According to r2SCAN+rVV10, RbCaF3(100)/Zn2SnO4(001) [spinel (100)] has a work of interfacial separation of 1.35 J m⁻², a minimum interfacial distance of 2.16 Å and an interfacial dipole of -1.96 eV.
At the r2SCAN+rVV10 level, LaLuO3(100)/ZnSe(110) shows a work of interfacial separation of 1.20 J m⁻², a minimum interfacial distance of 1.93 Å and an interfacial dipole of -0.997 eV.
According to r2SCAN+rVV10, Nb5Si3(110)/cubic GeTe(110) (remark: this method failed a lab check: work of separation) has a work of interfacial separation of 2.81 J m⁻².
At the r2SCAN+rVV10 level, TiO2(112) [I41/amd]/Ag2ZnSnS4(001) shows a work of interfacial separation of 0.419 J m⁻², a minimum interfacial distance of 2.35 Å and an interfacial dipole of 0.321 eV.
At the r2SCAN+rVV10 level, BeTe(110)/BaO(100) shows a work of interfacial separation of 0.249 J m⁻², a minimum interfacial distance of 3.70 Å and an interfacial dipole of 0.339 eV.
According to r2SCAN+rVV10, ZnSe(110)/orthorhombic SrZrO3(001) has a work of interfacial separation of 1.11 J m⁻², a minimum interfacial distance of 1.95 Å and an interfacial dipole of 1.77 eV.
At the r2SCAN+rVV10 level, Cu(100)/Li(100), lattice match 2 shows a work of interfacial separation of 2.02 J m⁻², a minimum interfacial distance of 2.46 Å and a work function of Cu minus that of Li of 1.55 eV.
At the r2SCAN+rVV10 level, TaC(100)/VIr3(110) shows a work of interfacial separation of 3.77 J m⁻², a minimum interfacial distance of 2.11 Å and a work function of TaC minus that of VIr3 of -1.01 eV.
According to r2SCAN+rVV10, Ge(111)/trigonal La2O3(0001) has a work of interfacial separation of 0.671 J m⁻², a minimum interfacial distance of 3.26 Å and an interfacial dipole of 0.326 eV.
According to r2SCAN+rVV10, Fd-3m MgCu2(100) on Fm-3m MgO(100) (remark: this method failed a lab check: work of separation) has a work of interfacial separation of 0.810 J m⁻².
According to r2SCAN+rVV10, hexagonal GaN(10-10)/SiB3(110) has a work of interfacial separation of 2.60 J m⁻², a minimum interfacial distance of 1.52 Å and an interfacial dipole of 0.354 eV.
According to r2SCAN+rVV10, MgI2(0001)/rhombohedral Al2O3(0001) has a work of interfacial separation of 0.329 J m⁻², a minimum interfacial distance of 2.90 Å and an interfacial dipole of -0.356 eV.
At the r2SCAN+rVV10 level, Ni3Sn4(100)/InS(100) (remark: this method failed a lab check: work of separation) shows a work of interfacial separation of 1.63 J m⁻².
At the r2SCAN+rVV10 level, LaZn5(0001)/Ar(111) (remark: this method failed a lab check: work of separation) shows a work of interfacial separation of 0.141 J m⁻².
According to r2SCAN+rVV10, ZnF2(100)/MgSb2O6(100) has a work of interfacial separation of 2.27 J m⁻², a minimum interfacial distance of 1.92 Å and an interfacial dipole of -0.367 eV.
At the r2SCAN+rVV10 level, Pmmn Cu3Sn(100) on P3121 Te(10-10) (remark: this method failed a lab check: work of separation) shows a work of interfacial separation of 0.895 J m⁻².